Computed values

MgCd2STe2 (space group Cm, No. 8), Te-site I (next to 2 Cd and 2 Mg), 1 in every 12 substituted by DFT (r2SCAN) => cell length a 14.70 Å, b lattice parameter 4.508 Å, lattice parameter c 6.269 Å, average distance from the impurity site to the 4 nearest atoms 3.056 Å, relative change in volume per atom 1.378 %
Al3GaSe4TeS (space group Pm, No. 6) by DFT (r2SCAN) => me* 0.42 mₑ
intermetallic V2MoRu3 (space group P4/mmm, No. 123) by DFT (r2SCAN) (remark: doubtful: it includes the strain energy of another functional's geometry) => formation energy per atom -0.17 eV/atom
titanite-type CaGe2O5 (space group C2/c, No. 15), Ge-site Nb (6-fold site), 1 in every 8 substituted by DD-r2SCANH => computed largest gap near EF 3.252 eV, computed HOMO-LUMO gap 3.060 eV, net spin magnetic moment per cell 1 μB, maximum spin magnetic moment on a single atom 0.548 μB
francium gallium phosphide FrGaP (space group Immm, No. 71) by HSE12 => average DOS within approximately ±0.4 eV of the Fermi level 0.055 states/eV per atom
neptunium telluride NpTe (space group Fm-3m, No. 225), (110) face, 12.9 Å thick layer by DFT (LDA) => computed Eg 0.00 eV
intermetallic La2Pd3Zn6 (space group P-62m, No. 189) by DFT-PBEsol => bulk elastic modulus 85 GPa
PdAuCuSn2 (space group P3m1), (11-20) surface, 6.6 Å film by AM05 => work function 4.28 eV
ScSbSe3 (space group R3m, No. 160) by DFT (LDA) => lowest zone-centre optic mode frequency (negative when imaginary) 59.36 cm⁻¹
Ta3MoAsP3 (space group Amm2, No. 38) by DFT (r2SCAN) => formation energy per atom -0.83 eV/atom
yttrium platinum silicide Y2PtSi3 (space group P6/mmm, No. 191), Y-site Zr (next to 12 Si), 1 in every 8 substituted by DFT (r2SCAN) (remark: doubtful) => substitution energy E_sub 0.94 eV
intermetallic Au2Cu (space group P-62m, No. 189), neutral N interstitial defect, Au-rich limit, 27-atom supercell by r2SCAN-L (remark: doubtful: it includes the strain energy of another functional's geometry) => formation enthalpy 2.87 eV